Calculations on tetragonal HgGeSb2 (I-42d) with r²SCAN yield a theoretical density of 6.80 g/cm^3, a signed distance to the hull of all other phases (positive above) of 69 meV atom⁻¹, an atomization energy per atom of 2.28 eV per atom and an electronic density of states at the Fermi level N(EF) of 0.03 per eV per atom.
With r²SCAN, we obtain for Cu2MoO3 (P21) a theoretical density of 5.85 g/cm^3, a signed distance to the hull of all other phases (positive above) of 51 meV atom⁻¹, an atomization energy per atom of 4.99 eV per atom and an electronic density of states at the Fermi level N(EF) of 0.18 per eV per atom.
Calculations on monoclinic Cu3V2O6 (C2/m) with r²SCAN+U yield a theoretical density of 5.54 g/cm^3 and an electronic density of states at the Fermi level N(EF) of 0.252 per eV per atom.
Calculations on CoInIrS4 (Cm) with r²SCAN+rVV10 yield a theoretical density of 6.32 g/cm^3, a signed distance to the hull of all other phases (positive above) of 48 meV atom⁻¹ and an atomization energy per atom of 4.49 eV per atom.